| compound | space group | system | functional | remark | result |
|---|---|---|---|---|---|
| H$_2$MnO$_2$ | C2/m, No. 12 | (001)-plane biaxial strain: -1% | rev-vdW-DF2 | - | magnetic moment 0.0 μB per atom |
| GeH$_2$Cl$_2$ | C2/m, No. 12 | - | r²SCAN+rVV10 | doubtful | c lattice constant 8.511 angstrom |